First-principles data

* niobium tantalum ruthenium carbide (NbTaRuC) [P-6m2]: r²SCAN V/N 13.8 Å³ per atom
* indium aluminum gallium selenide (In2AlGaSe4) [C2]: MACE-MPA-0 (machine-learned potential) ΔE_f -0.60 eV atom⁻¹